1. Ca2Mg3Au2Ga (Cm), (010) surface, 6.5 Å film: r2SCAN density of states N(E) averaged over approximately EF ± 0.2 eV 0.480 states/eV per atom
2. iridium molybdenum oxide (IrMoO5) (Amm2), Ta-for-Mo substitution, on 1 of 4 sublattice sites: mBEEF (remark: doubtful: the average over energy may be far from the value at the Fermi level itself, and can even change the other way) density of states N(E) averaged over approximately EF ± 0.4 eV 0.262 states/eV per atom
3. Al4PAs3 (P3m1), (11-20) slab, 4.0 Å thin film: r2SCAN specific surface energy 0.69 J m-2
4. ScAl2Si (I-4m2), neutral Sc vacancy, 36-atom cell: HSE06 density of states N(E) averaged over approximately EF ± 0.4 eV 0.299 states/eV per atom
5. NiSe2V2O10 (P-1), neutral Se vacancy, periodic cell with 30 atoms: HSE06 calculated largest energy gap near the Fermi level 1.327 eV, calculated energy gap between occupied and unoccupied states 1.327 eV, net spin magnetization integrated over the cell 2 Bohr magnetons, maximum atom-resolved spin moment 1.482 Bohr magnetons
6. BaSiTe3 (P-1), (1 0 0) slab, 11.3 Å thin film: HSE06 calculated band-gap energy 1.90 eV
7. tin germanide (SnGe3) (Cmcm), (0 0 1) slab, hydrogen-terminated film, 6.3 Å thick: HISS calculated direct band gap 2.217 eV
8. Sc4FeBi intermetallic (C2/c), (0 1 0) slab, 12.4 Å thin film: TASK density of states N(E) averaged over approximately EF ± 0.2 eV 0.635 states/eV per atom
9. GaAlN2 (Cm), (010) surface, 6.3 Å film: HSE06@PBE electron affinity χ 3.15 eV
10. Si7C2Ge5 (C2), Ga-for-Si substitution (site 2 of 4), 14.3% Ga-doped: MS2 calculated energy gap between occupied and unoccupied states 0.000 eV
11. Sc3RhAu2 intermetallic (P4/mmm): PBEsol calculated band-gap energy 0.00 eV
12. VPt5Ni6 intermetallic (Immm): r2SCAN formation energy per atom -0.17 eV atom⁻¹
13. iron aluminum silicide (Fe2Al3Si) (Fd-3m), Ge-for-Si substitution, on 1 of 4 sublattice sites: LDA (remark: doubtful: it includes the strain energy of another functional's geometry) energy of substitution 0.97 eV
14. MgPb4S4Se (Imm2), (100) surface, 8.1 Å film: LDA calculated band-gap energy 1.26 eV
15. Ni2Zr2TiHfSi6 (Cm): HLE17 calculated band-gap energy 0.00 eV
16. Ca4PtAu intermetallic (P4/mmm): PBEsol formation energy per atom -0.62 eV atom⁻¹
17. TiNi4Cu3 intermetallic (I4/mmm), (1 0 0) slab, 5.5 Å thin film: PBEsol work function Φ 4.72 eV
18. Mo2W2SSe7 (P3m1), neutral Mo vacancy (next to 6 Se), 36 atoms per supercell, pure elements as reference: MACE-MPA-0+D3(BJ) (machine-learned potential) formation energy 3.75 eV
19. titanium tungsten boride (TiWB2) (Amm2), neutral Ti on the W site, periodic cell with 28 atoms: PBEsol density of states N(E) averaged over approximately EF ± 0.4 eV 0.229 states/eV per atom
20. ZrTe3 (P21/m), Br substituting for Te (site 3 of 3), 1 in 24: rMS-RPBEl (remark: doubtful: it includes the strain energy of another functional's geometry) energy of substitution -0.34 eV
21. Sr2AuCu intermetallic (P21/m), (0 1 0) slab, 8.9 Å thin film: r2SCAN+SOC work function Φ 2.74 eV
22. V5Se3S (Cm): r2SCAN mass per unit volume 6.270 g/cm³, mean nearest-neighbour (NN) spacing 2.425 Å, lattice parameter a 12.91 Å, lattice parameter b 3.290 Å, cell length c 9.080 Å, angle β between the conventional lattice vectors a and c 134.0 degrees
23. barium platinum arsenide (BaPt2As) (I-42d), (1 1 0) slab, 5.5 Å thin film: MS-B86bl (remark: doubtful: it includes the strain energy of another functional's geometry) specific surface energy 0.85 J m-2
24. In2SbBi (I-42d), (1 1 0) slab, 4.7 Å thin film: HLE16 ionisation energy 5.64 eV